{"formula": "Sc4SnS2", "sg": "Cmcm", "case": "gap: HSE06", "xc": "Meep, on r2SCAN", "mask's difference in best focus between two pitches [nm]": 7.8, "contrast of the mask's dense lines [%]": 95.5}
{"formula": "Y3CoO6", "sg": "Cmc2_1, orthorhombic", "xc": "DFT (r2SCAN)", "free path beyond which half of the heat is carried at 300 K by the Boltzmann equation in r2SCAN [nm]": 33.6, "share of the heat-carrying phonons' scattering that is by four-phonon collisions at 300 K by the Boltzmann equation in r2SCAN [%]": 5.5}
{"formula": "MoO3", "sg": "Pbcn, orthorhombic", "experimental value": "MoO3 (Pnma): highest zone-centre phonon = 996 cm⁻¹ (298 K, b_u Mo-O stretch, infrared)", "xc": "DFT-PBEsol", "remark": "without LO-TO splitting", "top optical phonon [cm⁻¹]": 1017}
{"formula": "beta-Ag3VO4", "xc": "hybrid DFT (HSE06)", "calculated least direct gap [eV]": 2.35}
{"formula": "ZnGaAlS4", "sg": "I-4, tetragonal", "xc": "DFT (r2SCAN)", "energy of formation [eV per atom]": -1.04}
{"formula": "Y3Cu2Ga7", "sg": "Cmmm, orthorhombic", "xc": "DFT (r2SCAN)", "shear modulus [GPa]": 61, "Young's modulus [GPa]": 150}
{"formula": "CuCd2AlS4", "sg": "Cm, monoclinic", "xc": "hybrid DFT (HSE06)", "volume [Å³ per atom]": 23.0}
{"formula": "CsLaSe2", "sg": "R-3m, rhombohedral", "xc": "DFT (r2SCAN)", "volume [Å³ per atom]": 36.5}
{"formula": "CsK(ClO4)2", "sg": "P2_1/m, monoclinic", "xc": "r2SCANh", "energy of formation [eV per atom]": -0.72}
{"formula": "MgCdTeSe", "sg": "R3m", "case": "(11-20) surface", "xc": "r2SCAN+rVV10", "ionization potential [eV]": 5.66}
{"formula": "Pb2P2Se6", "sg": "P2_1/c, monoclinic", "xc": "AMSET without the carriers' screening of phonons (r2SCAN's bands fitted to HSE06's, with spin-orbit coupling)", "share of polar phonons in the pure crystal's scattering of holes at 600 K [%]": 97, "ratio of the best axis's peak power factor with holes at 600 K by AMSET to the worst axis's at that doping": 1.4, "peak power factor with holes at 600 K by AMSET along the best axis [μW/(cm K²)]": 4.1, "conductivity with 10¹⁹ holes per cm³ at 600 K by AMSET [S/cm]": 2, "mobility with 10¹⁹ holes per cm³ at 600 K by AMSET [cm²/(V s)]": 1}
{"formula": "BaZn2Si2O7", "sg": "Cmcm", "xc": "DFT (r2SCAN)", "lattice thermal conductivity along a at 300 K by the Boltzmann equation in r2SCAN [W/(m K)]": 3.39, "lattice thermal conductivity along b at 300 K by the Boltzmann equation in r2SCAN [W/(m K)]": 1.98, "lattice thermal conductivity along c at 300 K by the Boltzmann equation in r2SCAN [W/(m K)]": 2.91, "free path beyond which half of the heat is carried at 300 K by the Boltzmann equation in r2SCAN [nm]": 26.3, "mean lattice thermal conductivity with one isotope of each element at 300 K by the Boltzmann equation in r2SCAN [W/(m K)]": 2.78, "share of the heat-carrying phonons' scattering that is by four-phonon collisions at 300 K by the Boltzmann equation in r2SCAN [%]": 11.1}
{"formula": "Y5Co19P12", "sg": "P-62m", "case": "(10-10) surface", "xc": "DFT (r2SCAN)", "surface energy [J/m²]": 1.92}
{"formula": "LaAg8Al4", "sg": "I4/mmm, tetragonal", "case": "(110)-oriented surface", "xc": "DFT (r2SCAN)", "surface energy [J/m²]": 1.15}
{"formula": "Mn3GeC", "sg": "I4/mcm, tetragonal", "xc": "DFT (r2SCAN)", "net moment [μB per atom]": 0.21}
{"formula": "Tl2HgSnSe4", "sg": "I-42m, tetragonal", "xc": "hybrid DFT (HSE06)", "complexity factor of the electrons in HSE06": 1, "electron mass in HSE06, in the lightest direction [mₑ]": 0.52, "electron mass in HSE06, in the heaviest direction [mₑ]": 0.68, "least vertical distance from the electrons' band to the next, near its edge, in HSE06 [eV]": 1.15, "assured complexity factor of the electrons in HSE06": 1, "assured density-of-states mass of the electrons in HSE06 [mₑ]": 0.58}